Simulation summary

Within r²SCAN+rVV10, a shorted capacitor of polar (Pca21) Hf0.5Zr0.5O2 (001) between Mo(110) electrodes (8 cation planes thick, ordered alloy, bcc Mo strained to fit the film, abrupt single-domain model, polarization counted from cubic fluorite, with 1/2 O removed for each outermost cation at its top interface, polarized toward the top interface, planes counted from the interface that the polarization points away from) (remark: not checked against measurements) is found to have a layer-averaged cation Bader charge (cation layer 1) of 2.44 e, a layer-averaged cation Bader charge (cation layer 2) of 2.67 e, a layer-averaged cation Bader charge (cation layer 3) of 2.67 e, a layer-averaged cation Bader charge (cation layer 4) of 2.67 e, a layer-averaged cation Bader charge (cation layer 5) of 2.67 e and a layer-averaged cation Bader charge (cation layer 6) of 2.67 e.
an O vacancy occupied by a single H atom in amorphous In-Ga-Zn-O (In:Ga:Zn = 4:1:1) (mean over 3 sites with 2 In + 1 Ga + 1 Zn around the site) was studied in HSE (remark: a learned potential made the glass; not checked against measurements; leaves out levels buried in the valence band; some of its traps are shallow in r2SCAN, and may ionise in a larger cell), where its Ed − EC (filled KS defect level), q = -1 equals -0.79 eV.
Within r²SCAN, a vacancy of Mg next to a vacancy of O in MgO (Fm-3m) (in its lowest form at each charge) (remark: the supercell may bias an open shell's anisotropy; not checked against measurements) is found to have a lowest principal value of the elastic dipole tensor for q = -1, EF = E_VBM (positive = expansive) of 1.2 eV, an intermediate principal value of the elastic dipole tensor (positive = expansive) for charge state -1, Fermi level at the VBM of 4.2 eV and an elastic dipole tensor, max. principal value (q = -1, EF at VBM, > 0 for expansion) of 4.2 eV.
The recoil ejection of SiF from the surface of F-substituted Cl:Si(100)-(2×1) (6.8 F/nm² replacing Cl, originally one Cl per dimer atom) (center-of-mass impulse on SiF along the outward normal, with its Si atom 1.51 Å below the highest atom and 3 Si-Si bonds to the substrate, cell area 1.18 nm², T = 0 K) was studied in HSE06 on r²SCAN geometries (remark: the same calculation in r2SCAN missed its lab check on differences between elements' cohesive energies), where its unrelaxed removal energy of neutral SiF (all atoms fixed) equals 6.29 eV.
Te_O in baddeleyite (zirconia) (O sublattice position coordinated by 4 Zr atoms, mean separation 2.21 Å, total spin magnetization 0 μB (charge state +4), 1 μB (charge state +3)) was studied in HISS (remark: it has rearranged away from the named sites; one charge is never the lowest (negative U); an unsure charge correction; the host also self-traps holes; such barriers missed their lab check, and real ones can be far lower), where its classical hole capture barrier at charge +3 from the configuration coordinate diagram equals 0.72 eV and its nonradiative hole capture barrier in the Marcus approximation, charge state +3 before capture equals 0.73 eV.
Within scalar-relativistic r²SCAN, an isolated B⁰–Ne⁰ atom pair (lowest electronic state found, head-on collision, vs. center-of-mass energy) (remark: not checked against measurements) is found to have an apsis of the collision at 1000 eV of 0.2221 angstrom and an apsis of the collision at 3000 eV of 0.1202 angstrom.
Within harmonic transition-state theory on r²SCAN+rVV10//rev-vdW-DF2, the surface reaction TiF₄_ads + Al_ads → TiF₃_ads + AlF_ads on Al-terminated Al₃Ti(110) (remark: the same calculation in rev-vdW-DF2 missed its lab check on barriers; may include the slab's own magnetism; the saddle is only one stage's, and another may be higher; DFT didn't follow the whole path) is found to have a log10 of the forward rate constant in s⁻¹ at 200 °C, per site at unit coverages of 4.3, a log10 of the forward rate constant in s⁻¹ at 300 °C, per site at unit coverages of 5.8, a log10 of the forward rate constant in s⁻¹ at 400 °C, per site at unit coverages of 6.9 and a log10 kb (s⁻¹ per site, unit coverages) at 300 °C of 8.6.
N on O's site in amorphous In-Ga oxide (In:Ga = 1:5) (at an O site originally bonded to Ga at 1.84 Å, Ga at 1.90 Å, Ga at 1.98 Å) was studied in HSE (remark: a learned potential made the glass; not checked against measurements, and a related check on crystals missed; a single hole may be bound too weakly; one site in one model), where its (1+/0) donor level below the conduction band equals 0.86 eV and its (1+/0) donor level above the valence band equals 2.33 eV.
Ni on Ru's site in Ru2Al3 (I4/mmm) was studied in r²SCAN + defect scattering theory (remark: not checked against measurements), where its direction-averaged residual resistivity per atomic percent in the dilute limit equals 8.79 μΩ cm per at.%, its residual resistivity increase per at.% of defects along [100], dilute limit equals 4.62 μΩ cm per at.% and its dilute-limit defect resistivity per at.% for current along c equals 17.1 μΩ cm per at.%.
Within HSE06 at r²SCAN's lattice, interstitial O in α-quartz SiO2 (P3221) (charge +1, C1 symmetry, atom: the defect's O, with 1 O and 1 Si as neighbours) is found to have an Einstein frequency along the stiffest axis (all other atoms fixed) of 990 cm⁻¹.
Within r²SCAN, an H atom (of a hydroxyl; nearest O at 0.982 and 1.95 Å; its O has Zn at 2.02 Å (which has 4 O), Zn at 2.09 Å (4 O), In at 2.27 Å (5 O)) at an O vacancy holding two H (charge +2; as one H on metal and a hydroxyl; the missing O was bonded to 1 In and 3 Zn; nearest metals Zn at 1.9 Å, Zn at 2.0 Å, Zn at 2.4 Å, In at 2.6 Å and Ga at 3.1 Å) in amorphous In-Ga-Zn oxide (In:Ga:Zn = 1:1:4) (remark: such values missed their lab check, which had only other elements; a learned potential made the glass) is found to have a nuclear quadrupole coupling constant C_Q of ²H of 0.246 MHz and an EFG asymmetry parameter η of 0.03.
Within LAK on r²SCAN geometries, an In atom (bonded to 5 O; 3.71 Å from the defect) at interstitial H (charge +1; as a hydroxyl; nearest metals Zn at 2.5 Å, Ga at 2.6 Å, In at 2.6 Å, Zn at 2.9 Å and In at 3.1 Å) in amorphous InGaZnO4 (cooled at 270 K/ps) (remark: such values missed their lab check, which had only other elements; a learned potential made the glass) is found to have an indium-115 quadrupolar coupling C_Q of 217 MHz.
Within rev-vdW-DF2, Ta(NH₂)Cl₂* → TaCl₂* + NH₂* on TaN(101̄1) (ε phase, N-term.) (remark: this method puts whole depositions too far uphill) is found to have a ΔE_rxn (species adsorbed separately) of -0.32 eV.
Within ωB97M-V/C-PCM//B3LYP-D4, Si-O bond breaking by aqueous HF/HCl etchant in the Si(OSiH₃)₂(CH₃)-OSiH₃ cluster model of low-k carbon-doped oxide (explicit solvation by 3 extra waters, 1 molar etchant in preassociated form, associative channel, distinct from the lowest channel identified) (remark: this method missed its lab check) is found to have a largest free energy barrier at 25 °C measured from the reactants or any preceding minimum of 91.4 kJ/mol.
Within optB88-vdW//rev-vdW-DF2, the reaction MoCp(CO)(NO)* → Mo(CO)(NO)* + (Cp)* on Mo(321) (remark: this method puts whole depositions too far uphill) is found to have a ΔE_rxn (species adsorbed separately) of -0.58 eV.
Within HSE06 on r²SCAN+rVV10 geometries, polar orthorhombic (Pca21) Hf₀.₂₅Zr₀.₇₅O₂ (stress-free, one SQS (Zr₂₄Hf₈O₆₄), homogeneous switching, polar layers become spacers and spacers become polar) (remark: another path to the same state is lower) is found to have a computed bandgap (at the transition state) of 6.32 eV.
Ge solute in tantalum carbide (Fm3̄m) (chemical potentials bounded by the elemental phases or spontaneous vacancy formation, competing compounds not considered) was studied in r²SCAN (remark: this method missed its lab check), where its activation energy for C-vacancy-mediated diffusion at equilibrium under Ta-rich conditions, referenced to the most stable site equals 3.73 eV and its activation energy for C-vacancy-mediated diffusion at equilibrium under C-rich conditions, referenced to the most stable site equals 5.62 eV.
aqueous-phase rupture of the Si–O linkage by the HF/H₃O⁺ pair in gallium silicate modeled as the cluster Si(OH)₃-OGa(OH)₂(H₂O) (associative mechanism, 3 additional explicit waters, preformed etchant complex at 1 mol/L) was studied in ωB97M-V/C-PCM//B3LYP-D4 (remark: this method missed its lab check; the change with temperature is unreliable; the metal has fewer neighbors than in many solids, so may react far more easily than its film; the metal may hold too few waters; forms with a further bridge, which can be much lower, were left out), where its per-bond log10 TST rate (rate in s⁻¹) for 1 M preassociated etchant at T = 80 °C equals 3.8.
Within rev-vdW-DF2, CH₃Cl adsorbed on the Al/Rh-terminated RhAl(110) surface (remark: this method missed its lab check on binding energies) is found to have a harmonic-oscillator adsorption free energy at 10 Pa, 200 °C of 0.61 eV, a harmonic-oscillator adsorption free energy at 10 Pa, 300 °C of 0.83 eV and a harmonic-oscillator adsorption free energy at 10 Pa, 400 °C of 1.04 eV.
Within HSE, a Si atom (bonded to 4 O at 1.55 to 1.76 Å; 2.3 Å from the defect's centre; 0.2 Å into the amorphous Al2O3 from the interface) at an O vacancy with added H (charge +3; 1.9 Å into the amorphous Al2O3 from the interface) in a stack of amorphous Al2O3 on amorphous SiO2 (remark: one small model of the interface; includes a wider rearrangement of the stack; atoms move off their sites; the passivant doesn't stay bonded at the defect) is found to have an IAO atomic charge of silicon in the electronic ground state of 1.79 e.
Within rev-vdW-DF2//r²SCAN+rVV10, the reaction O-H* + MoF6 → O-MoF5* + HF on OH-terminated disordered RuO₂ layer on Ru(0001) at 3.8 OH/nm², modelling native ruthenium oxide (surface cell area 1.57 nm²) (remark: not checked against measurements; its electronic state is in doubt; one patch of a glass that a learned potential made; the reference surface relaxed to a lower form) is found to have a byproduct desorption energy, E_des of 0.63 eV.
Within r²SCAN ΔSCF on r²SCAN+rVV10 geometries, a C atom (bonded to 3 C) of gaseous 1-methylcyclopentadiene (MeCpH) (isolated, in vacuum) is found to have a C 1s core ionization energy (vacuum-level reference, calibrated using one measured peak) of 290.05 eV, a C 1s CLS relative to C coordinated to 4 H in an isolated CH₄ molecule of -0.79 eV, a C 1s XPS shift due to initial-state effects, relative to C with 4 bonded H neighbors in CH₄ vapor of 0.68 eV and a C 1s BE shift due to final-state effects, referenced to C with 4 bonded H neighbors in CH₄ vapor of -1.47 eV.
F atom elimination from (SiF₃)₂O upon gas-phase electron capture to leave the SiF₃OSiF₂⁻ anion (parent molecule: hexafluorodisiloxane) was studied in ωB97M-V//ωB97X-D3(BJ) (remark: not checked against measurements), where its thermochemical threshold Eth(0 K) equals 4.16 eV.
Within r²SCAN, Co_Ga in beta-gallium oxide (ground-state configuration in each charge state) (remark: the spin is unsure; not checked against measurements) is found to have a (0/1-) acceptor level above the valence band of 2.36 eV, a rate of change with pressure of ET − EV for the (0/-1) level of 43 meV/GPa and a rate of change with pressure of EC − ET for the (0/-1) level of 2 meV/GPa.
Within PBEsol on r²SCAN+rVV10 geometries, Ba-doped SrTiO₃ perovskite (1 Ba replacing Sr per 4 f.u.) ((001) film clamped to the lattice of LaNiO3, space group Cmm2, pseudocubic axes a ≤ b) (remark: not checked against measurements; for one orientation of the dopants) is found to have an average BEC of Ti along a of 7.16 e, a mean Born charge of titanium in the b direction of 7.03 e, an average Born effective charge of Ti along the c axis of 5.27 e, an average BEC of O along a of -3.25 e, a mean Born charge of oxygen in the b direction of -3.21 e and an average Born effective charge of O along the c axis of -2.66 e.
The V_Ca–V_F complex in cubic calcium fluoride (ground-state configuration in each charge state) was studied in HSE (remark: not checked against measurements), where its (0/1-) acceptor level above the valence band equals 1.45 eV, its rate of change with pressure of ET − EV for the (0/-1) level equals 29 meV/GPa and its rate of change with pressure of EC − ET for the (0/-1) level equals 47 meV/GPa.
Within r²SCAN+SOC, TaPt₂ (Cmcm) (DFT structure at the r2SCAN level, a axis longest and c shortest) is found to have a product of bulk resistivity and electron mean free path for current along a, with constant mean free path of 21.0 ×10⁻¹⁶ Ω m², a b-axis ρ₀λ figure of merit in the constant-mean-free-path approximation of 16.1 ×10⁻¹⁶ Ω m², a ρ₀λ product along c (constant mean free path approximation) of 14.3 ×10⁻¹⁶ Ω m² and a ρ×λ figure of merit (constant mean free path, from the isotropic average of the conductivity tensor) of 16.7 ×10⁻¹⁶ Ω m².
Within RPBE//rev-vdW-DF2, rutile vanadium dioxide (P4₂/mnm) (remark: not checked against measurements; has imaginary modes; open d shells are described poorly without a U) is found to have a formation energy of -2.16 eV per atom. Experiment gives VO2 (P42/mnm) a formation enthalpy of -713 kJ/mol (tetragonal).
a vacancy of Se beside a vacancy of Se in free-standing monolayer PdSe2 (pentagonal) was studied in r²SCAN+rVV10 (remark: such values missed their lab check), where its (1+/0) donor level above the valence band equals 0.07 eV, its (1+/0) donor level below the conduction band equals 1.54 eV, its (+1/0) charge transition level relative to the vacuum level equals -5.54 eV, its (0/1-) acceptor level above the valence band equals 1.32 eV, its (0/1-) acceptor level below the conduction band equals 0.29 eV and its (0/-1) charge transition level relative to the vacuum level equals -4.29 eV.
the CsCl-type NiAl(110) / about 10 Å of melt-quenched Ti2ON / CsCl-type NiAl(110) junction (lowest-energy of 3 small samples, layers listed bottom to top, close-packed rows parallel) was studied in RPBE (remark: the same calculation in r2SCAN missed its lab check; a learned potential made the glass), where its rigid work of separation at the weakest rigid cut equals 2.35 J/m^2, its relaxed W_sep, weakest rigid-cut plane equals 1.77 J/m^2, its rigid work of separation (between the lower NiAl and the Ti2ON) equals 2.35 J/m² and its rigid work of separation (between the Ti2ON and the upper NiAl) equals 2.35 J/m².
Within ωB97M-V//ωB97X-D3(BJ), the gas-phase dissociative electron attachment e⁻ + Ge(SiMe3)Cl3 → Ge(SiMe3)Cl2⁻ + Cl (remark: not checked against measurements) is found to have a thermochemical threshold Eth(0 K) of 1.27 eV.
A C atom (bonded to H and 2 C; one of 2 alike) of gaseous bis(acetylacetonato)palladium (Pd(acac)2) (isolated, in vacuum) was studied in r²SCAN ΔSCF on r²SCAN+rVV10 geometries (remark: its lab check passed, but lacked some of these elements), where its C 1s core ionization energy (vacuum-level reference, calibrated using one measured peak) equals 289.51 eV, its C 1s CLS relative to C coordinated to 4 H in an isolated CH₄ molecule equals -1.33 eV, its C 1s XPS shift due to initial-state effects, relative to C with 4 bonded H neighbors in CH₄ vapor equals 0.28 eV and its C 1s BE shift due to final-state effects, referenced to C with 4 bonded H neighbors in CH₄ vapor equals -1.61 eV.